Simulation summary

* gaseous ScCl2(SH), name: dichloro(sulfanyl)scandium: r2SCAN-D4//ωB97X-D3(BJ) (remark: not checked against measurements) vertical ionisation energy (VIE) 10.17 eV, adiabatic ionization energy 9.47 eV, E(neutral) − E(anion) with both at the neutral equilibrium geometry 1.45 eV, adiabatic electron affinity 1.68 eV, vertical photodetachment energy of the anion 1.90 eV
* alpha-Al2O3 [R-3c], interstitial W, charge +1, spin 1/2, about Ci symmetry: PBEsol on HSE06 geometries summed spin population Σρ(Al) 0.05 electrons, summed spin population Σρ(O) 0.27 electrons, summed spin population Σρ(W) 0.68 electrons
* neodymium-doped tetragonal ZrO₂ (space group P42/nmc) with Nd on 18.8% of its cation sites and compensating vacancies on 4.69% of its O sites, stress-free, one quasi-random Zr26Nd6O61 cell: r2SCAN+rVV10 (remark: the tetragonal cell is distorted, and is tetragonal only on average; nearer to cubic than to tetragonal) crystallographic density 6.259 g cm⁻³, effective polar-mode frequency 245 cm^-1
* monoclinic hafnium dioxide, substitutional P on the O site, charge 0, spin 1/2, on the O site with 3 Hf at a mean 2.08 Å, about C1 symmetry, nucleus: O with 3 Hf at 2.06 to 2.15 Å, 3.12 Å from the atom with the most spin: HSE06 hybrid DFT (remark: this charge is never the stable one) ¹⁷O A-tensor eigenvalue of smallest magnitude -5.46 MHz, intermediate-magnitude principal value of the ¹⁷O hyperfine tensor -5.67 MHz, ¹⁷O HFC principal value Aii (greatest in magnitude) -15.0 MHz, A_iso^core(¹⁷O) 2.38 MHz
* 7-layer MoS₂ with AbA BcB CaC AbA BcB CaC AbA stacking, sites lettered from the bottom, anions in capitals: rev-vdW-DF2 (remark: not checked against measurements) mean on-site electrostatic potential of layer 2 with respect to that of layer 1 (layers labeled from the bottom) -53.0 mV, mean on-site electrostatic potential of layer 3 with respect to that of layer 2 (layers labeled from the bottom) -63.1 mV, mean on-site electrostatic potential of layer 4 with respect to that of layer 3 (layers labeled from the bottom) -63.1 mV, mean on-site electrostatic potential of layer 5 with respect to that of layer 4 (layers labeled from the bottom) -63.2 mV, mean on-site electrostatic potential of layer 6 with respect to that of layer 5 (layers labeled from the bottom) -63.3 mV, mean on-site electrostatic potential of layer 7 with respect to that of layer 6 (layers labeled from the bottom) -71.5 mV
* low-density amorphous InGaZnO₄ (4.75 g/cm³), Zn atom (bonded to 4 O at 1.90 to 2.02 Å), defect-free, quenched sample 2: LAK on r2SCAN geometries (remark: such values missed their lab check; a learned potential made the glass) ⁶⁷Zn quadrupolar coupling constant C_Q 22.4 MHz
* reaction Ir(CH3NC(CH2)NCH3)(CO)2* → Ir(CO)2* + CH3NC(CH2)NCH3* on Si-terminated IrSi(011) (axes b < a < c): r2SCAN+rVV10//rev-vdW-DF2 (remark: the same calculation in rev-vdW-DF2 missed its lab check) ETS − EIS, with the adsorbed reactant as initial state 0.59 eV
* isolated Co atom on substrate-free 1T-PtS₂ single layer with a cross-layer S vacancy pair on nearest-neighbour top and bottom sites: RPBE on r2SCAN+rVV10 geometries (remark: the same calculation in r2SCAN+rVV10 missed its lab check; the saddle is unconfirmed; the empty opening is metastable) saddle-point energy for passing through, measured from the free-atom limit -2.41 eV, transition-state energy of through-layer migration, adatom on the pristine layer as reference -0.68 eV
* amorphous In-Ga-Zn oxide (In:Ga:Zn = 1:2:1), O atom (bonded to 1 In and 2 Ga; 3.93 Å from the defect) at an O vacancy holding one H (charge +1; as H on metal; the missing O was bonded to 1 Ga and 3 Zn; nearest metals Zn at 1.7 Å, Zn at 1.9 Å, Zn at 2.1 Å, Ga at 2.7 Å and In at 3.5 Å): r2SCAN meta-GGA (remark: such values missed their lab check; a learned potential made the glass) NQCC C_Q for ¹⁷O 4.59 MHz, ηQ 0.41
* cubic zinc(II) sulfide, O at an interstitial site, in the lowest form on its migration path: r2SCAN meta-GGA (remark: not checked against measurements) relaxation volume in charge state -2 with the Fermi level at the valence band maximum 10.9 Å3, relaxation volume of the defect with charge -2, electron chemical potential at the CBM -7.8 Å3
* pair of neutral Ru and Au atoms in vacuum, lowest electronic state found, relative to the separate atoms: scalar-relativistic ωB97M-V (remark: not checked against measurements) interatomic potential at 0.4 Å 7857.4 eV, interatomic potential at 0.45 Å 5460.3 eV, interatomic potential at 0.5 Å 3890.3 eV, interatomic potential at 0.6 Å 2129.4 eV, interatomic potential at 0.7 Å 1229.6 eV, interatomic potential at 0.8 Å 719.7 eV
* Si₀.₅Ge₀.₅(100)-(2×1), each dimer atom carrying one H, after 4.9 HCl per nm² have adsorbed, 1.23 nm² cell: HSE06//r2SCAN+rVV10 (remark: a rebuilt layer, which a real surface needn't reach; one random arrangement of the alloy; r2SCAN+rVV10 missed its lab check on level shifts) vacuum-level shift ΔE_vac from the unmodified surface, with the slab-interior potential as reference 0.63 eV
* pair of neutral Mg and Cu atoms in vacuum, lowest electronic state found, head-on collision, by centre-of-mass energy: scalar-relativistic LDA (remark: not checked against measurements) classical turning point at 1 eV 1.729 Å, classical turning point at 3 eV 1.591 Å, classical turning point at 10 eV 1.355 Å, classical turning point at 30 eV 1.114 Å, classical turning point at 100 eV 0.870 Å, classical turning point at 300 eV 0.653 Å
* pair of neutral V and Ru atoms in vacuum, lowest electronic state found: scalar-relativistic r2SCAN HOMO energy at 1.2 Å -3.27 eV, HOMO energy at 1.3 Å -2.94 eV, HOMO energy at 1.4 Å -2.56 eV, HOMO energy at 1.5 Å -2.95 eV, HOMO energy at 1.6 Å -3.24 eV, HOMO energy at 1.8 Å -3.56 eV
* one K atom on free-standing monolayer 1H-MoSe2 with one Se vacancy in the upper face, at the transition state for passing through: r2SCAN+rVV10 vertical displacement from the sheet midplane, upward positive -1.19 Å, Bader charge of K 0.65 e, μ_K (Hirshfeld) 0.03 μ_B, total magnetization 1 μ_B, minimum K–Se separation 2.63 Å, minimum K–Mo separation 2.70 Å
* decomposition of surface-bound SiHOH to surface-bound OH and SiH on silicon-terminated tetragonal MoSi₂(112): harmonic transition-state theory on RPBE//rev-vdW-DF2 (remark: the surface itself rearranges) log10 of the reverse rate constant in s⁻¹ at 300 °C, per site at unit coverages 5.7